Simulation summary

According to DFT-LDA, a sheet of NbWTe4 has a near-Fermi-level density of states (DOS, window half-width ≈ 0.4 eV) of 0.664 states/eV per atom.
According to HSE12s+SOC, HfIrSb (P4̄2m, No. 111) has a near-Fermi-level density of states (DOS, window half-width ≈ 0.4 eV) of 0.130 states/eV per atom.
According to r²SCAN, a neutral missing germanium atom (VGe) (4-fold site) in Sr₂Au₄ZnGe₃ (P4̄m2, No. 115) (30 atoms/cell) has a near-Fermi-level density of states (DOS, window half-width ≈ 0.4 eV) of 0.408 states/eV per atom.
At the GGA-PBEsol level, a manganese substitutional on ruthenium (MnRu) (site 1 of 2) in RuCu₃O₆ (R3̄, No. 148) (1 out of 4) shows a near-Fermi-level density of states (DOS, window half-width ≈ 0.4 eV) of 0.627 states/eV per atom, a spin polarization P close to the Fermi level of 5.63 %, a net spin magnetisation per cell of 4.155 Bohr magnetons and a maximum atom-resolved spin moment of 2.174 Bohr magnetons.
According to r²SCAN, La₂Ru₂Cd (Immm, No. 71) has a near-Fermi-level density of states (DOS, window half-width ≈ 0.4 eV) of 0.766 states/eV per atom.
According to MS-B86bl, a chromium substitutional on molybdenum (CrMo) (site 1 of 3) in Ta₂Mo₃C₂N₃ (P3m1, No. 156) (1 out of 12) has a near-Fermi-level density of states (DOS, window half-width ≈ 0.4 eV) of 0.241 states/eV per atom.
According to GGA-PBEsol, Sb substituting for Si (site 4 of 5) in Ta3Si5C8 (Pm) (1 in 10) has a near-Fermi-level density of states (DOS, window half-width ≈ 0.4 eV) of 0.307 states/eV per atom.
At the GGA-PBEsol level, a cobalt substitutional on copper (CoCu) in ZrRh₂Cu (Fm3̄m, No. 225) (1 out of 8) shows a near-Fermi-level density of states (DOS, window half-width ≈ 0.4 eV) of 0.756 states/eV per atom, a spin polarization P close to the Fermi level of -15.08 %, a net spin magnetisation per cell of 3.538 Bohr magnetons and a maximum atom-resolved spin moment of 2.065 Bohr magnetons.
According to r²SCAN, I substituting for Te (site 2 of 3) in HfPd2Te6 (P-3m1) (1 in 24) has a near-Fermi-level density of states (DOS, window half-width ≈ 0.4 eV) of 0.454 states/eV per atom.
According to HSE06+D3(BJ), a phosphorus substitutional on selenium (PSe) (site 6 of 9) in Ti₂Sn₃SSe₉ (P1, No. 1) (1 out of 18) has a near-Fermi-level density of states (DOS, window half-width ≈ 0.4 eV) of 0.230 states/eV per atom.
According to HSE, Y substituting for U in UIr2 (Fd-3m) (1 in 8) has a near-Fermi-level density of states (DOS, window half-width ≈ 0.4 eV) of 0.748 states/eV per atom, a spin polarization P close to the Fermi level of 18.31 % and a maximum atom-resolved spin moment of 2.081 Bohr magnetons.
At the DFT-LDA level, the neutral oxygen interstitial (Oᵢ) in CsCu₄S₃ (P4/mmm, No. 123) (32 atoms/cell) shows a near-Fermi-level density of states (DOS, window half-width ≈ 0.4 eV) of 0.477 states/eV per atom.